Calculations on the recoil ejection of SiF3 from the surface of Si0.5Ge0.5(100)-(2×1), with one H on each dimer atom, then modified (H replaced by F: 6.5 per nm²) (kick along the outward normal to the group SiF3 as a whole, which has 1 Si-Ge bond to the surface and whose Si lies 0.98 Å below the highest atom, 1.22 nm² cell at 0 K) with r²SCAN+rVV10 on r²SCAN geometries (remark: not checked against measurements) yield an energy to remove a neutral SiF$_{3}$ fragment to infinity without any relaxation of 3.00 eV.
With r²SCAN+rVV10, we obtain for Ge2H6 adsorbed on α-cristobalite SiO2(101) with 4.9 single silanols per nm² (coverage 0.61 per nm², intact) a surface deformation energy of 0.01 eV, a distortion energy of the adsorbate, E$_{dist}$,ads of 0.00 eV, an interaction energy (E$_{int}$) of the distorted fragments, adsorbate and surface of -0.37 eV and an E$_{ads}$,nl (nonlocal dispersion part of the adsorption energy) of -0.23 eV.
With r²SCAN, we obtain for an O atom (bonded to 3 In and 1 Zn; 3.20 Å from the defect) at an O vacancy (charge +2; the missing O was bonded to 1 In, 1 Ga and 1 Zn; nearest metals In at 1.7 Å, Zn at 2.1 Å, Zn at 3.0 Å, Ga at 3.1 Å and Ga at 3.4 Å) in amorphous form of InGaZnO$_{4}$ (remark: such values missed their lab check; a learned potential made the glass; includes a lasting rearrangement of the glass) a ¹⁷O quadrupolar coupling constant C_Q of -1.97 MHz and a η (EFG) of 0.66.
With rev-vdW-DF2//r²SCAN+rVV10, we obtain for the reaction O-H* + Hf(MeCp)2Me2 → O-Hf(MeCp)2Me* + CH4 (Hf(MeCp)2Me2 = dimethylbis(methylcyclopentadienyl)hafnium) at a full inhibitor layer of bis(dimethylamino)dimethylsilane (bound by SiMe2(NMe2)2 + H* → SiC4H12N* + C2H7N; 1.7 per nm²) on amorphous HfO$_{2}$ with 6.7 OH per 100 Å² of surface (1.19 nm² cell) (remark: not checked against measurements; one patch of a glass that a learned potential made) an energy of the transition state with respect to the separated reactants of 1.31 eV, a ΔE‡ shift of the TS level by the inhibitor (inhibited − uninhibited, best site on each) of 1.59 eV, a ΔE, separated reactants → adsorbed products of -1.20 eV and a ΔE$_{rxn}$ (separated reactants → separated products) of -0.99 eV.
Calculations on an otherwise bare AlN(10$\bar{1}$0) slab with adsorbed methanol (coverage 1.08 per nm², intact) with r²SCAN+rVV10 (remark: at best metastable, as a reacted form is lower in r2SCAN+rVV10) yield a shortest adsorbate–surface O–Al distance of 1.90 angstrom, a largest-magnitude change in C-O bond length on adsorption (signed) of 0.033 angstrom, a largest-magnitude change in O-H bond length on adsorption (signed) of 0.013 angstrom and a largest-magnitude change in C-H bond length on adsorption (signed) of -0.007 angstrom.
Calculations on Ti_6 on bare Si(100)-p(2×2) featuring buckled surface dimers, no passivation (lowest form found, unreacted with the surface) with HSE06+D3(BJ)//r²SCAN+rVV10 (remark: the same calculation in r2SCAN+rVV10 missed its lab check; an atom lies within the surface; a larger cell may hold a lower, longer shape; rests on an intact structure that is metastable against reacting with the surface; the program warned about an electronic state; the flat form isn't level) yield an island binding energy per atom with respect to well-separated adatoms (> 0 if bound) of 0.16 eV, an E$_{b}$ = (E$_{slab}$ + n E$_{atom}$ − E$_{cluster}$/slab)/n of 4.69 eV and an E_4 + E_2 − E$_{N}$ (adsorbed clusters, N the total number of atoms) of 0.42 eV.
Calculations on the reaction [I]* + Hf(NMe2)4 → NMe2* + [I]Hf(NMe2)3 (Hf(NMe2)4 = tetrakis(dimethylamido)hafnium) at a full inhibitor layer of iodoethane (bound by EtI → C2H4* + I* + ½ H2; 2.7 per nm²), less one molecule per cell, on bare W(110) (1.48 nm² cell) with r²SCAN+rVV10 (remark: not checked against measurements; the reference layer relaxed to a lower form) yield a ΔE, separated reactants → adsorbed products of -1.04 eV and a ΔE$_{rxn}$ (separated reactants → separated products) of -0.19 eV.
With r²SCAN, we obtain for an In atom (bonded to 6 O at 2.05 to 2.55 Å) in a-In–Ga–Zn–O with cation ratio In:Ga:Zn = 2:1:1 (defect-free, quenched sample 4) (remark: such values missed their lab check, which had only other elements; a learned potential made the glass; the sign means little, as η is near 1) a ¹¹⁵In nuclear quadrupole coupling constant (C_Q) of 223 MHz and a η (EFG) of 0.98.